First-principles data

compound  case  functional  remark  core-level Ti 2p3/2 binding-energy shift (relative to the substrate's own line) [eV]  initial-state part of the Ti 2p3/2 shift (relative to the substrate's own line) [eV]  final-state (screening) part of the Ti 2p3/2 shift (relative to the substrate's own line) [eV]
clean C54-TiSi2(001) slab  surface Ti atom (bonded to 8 Si, and to S of the adsorbate; 0.1 Å below the adsorbate-free surface's top heavy atom) beside reacted SOCl2 (split into S (on Si and Ti), O (on Si and Ti) and 2 × Cl (on Ti)), coverage = 0.64/nm2  r²SCAN ΔSCF on r²SCAN+rVV10 geometries  its lab check passed, but had no case like this; the thin slab distorts; the surface is metastable, as it has a lower form; other products may be lower  0.46  0.76  -0.30